Computed values

| formula | space group | system | functional | result |
|---|---|---|---|---|
| AgC₄N₃ | Ima2, No. 46 | - | r²SCAN | ε_∞ (r2SCAN) 3.39 |
| bismuth scandium telluride (BiScTe₃) | R3m, No. 160 | (112̄0) face | the study of adsorption in HSE06+D4 (starting from r2SCAN's structures) | energy of adsorption of CO from the D4-corrected HSE06 hybrid functional -0.83 eV |
| lanthanum cobalt silicide (LaCo₈Si₅) | I4/mcm, No. 140 | (100) face | r²SCAN | specific surface energy 2.12 J m-2 |
| intermetallic Th₅Al₆ | Cmmm, No. 65 | - | r²SCAN | atomic volume 26.1 Å3/atom |